Calculated properties

| Formula | Space group | System | Functional | Remark | Result |
|---|---|---|---|---|---|
| Y2CS | R3m | biaxially strained by -0.75% in the (11-20) plane | DFT-PBEsol | - | total energy per atom referenced to zero strain 1.729 meV/atom; average in-plane stress (tensile positive) -1.822 GPa |
| Ga2TeS | P63mc | at 2 GPa | r2SCAN+D3(BJ) | without LO-TO splitting | ω_max(Γ) 324 cm^-1 |